Computed values

compound; symmetry; case; method; remark; result
Zn2Hg2SeTe3; P3m1, trigonal; -2.4% biaxial strain in the (10-10) plane, other dimensions held; HSE06; -; theoretical bandgap energy 0.41 eV
HfRu2Cd; P4/mmm; -; rSCAN; -; formation energy from the elements -0.22 eV/atom
NbRhGe; F-43m; -; r2SCAN; -; formation energy from the elements -0.67 eV/atom
YSc2Pd3; P4/mmm, tetragonal; -; rev-vdW-DF2; -; theoretical bandgap energy 0.00 eV
ZnSnCl6; R-3, rhombohedral; -; PBEsol; without LO-TO splitting; highest Γ-point phonon frequency 302 1/cm
Rh3PdPt2O6; C2/m; -; MACE-MPA-0 (machine-learned potential); -; "transverse sound velocity vt of the polycrystalline aggregate 1.958 km s⁻¹; Debye temperature derived from elastic moduli 283.9 K"
CaAg4Au; R3m, rhombohedral; -; HSE06; -; theoretical bandgap energy 0.00 eV
Cs2TeN2; R-3m, rhombohedral; -; SCAN; -; harmonic average of the effective mass of holes over crystal directions 1.615 m_0
YScSi2; Amm2, orthorhombic; -; SevenNet-0 (machine-learned potential); -; frequency of the lowest Γ-point optical mode (negative values denote imaginary frequencies) 113.0 1/cm
KAg3ZrSe4; P-43m, cubic; -; PBEsol+SOC; -; formation energy from the elements -0.69 eV/atom
Ga6PAs5; C222; -; r2SCAN+D3(BJ)-ATM; -; harmonic average of the effective mass of holes over crystal directions 0.145 m_0
ordered FeAl1.5Ga0.5; C2, monoclinic; -1% biaxial strain in the (001) plane; CHGNet 0.3.0 (machine-learned potential); -; frequency of the lowest Γ-point optical mode (negative values denote imaginary frequencies) 54.66 1/cm
Ba2Ag5BiS6; C2/m, monoclinic; -; optB86b-vdW; doubtful: it includes the strain energy of another functional's geometry; formation energy from the elements -0.85 eV/atom
WC-type MoP; -; -; r2SCAN; -; "DOS near EF (about ±0.4 eV) 0.392 states/eV per atom; Hill-averaged shear modulus GH 145.2 GPa; E_Hill 359.8 GPa; elastic stiffness constant C11 364.4 GPa; elastic stiffness constant C12 124.9 GPa; elastic stiffness constant C13 151.9 GPa"
Ta4NbVN6; P-6, hexagonal; -; HSE06; -; theoretical bandgap energy 0.00 eV
Sn2GeSi; P-6m2; -; HSE06; -; atomic volume 27.9 A^3/atom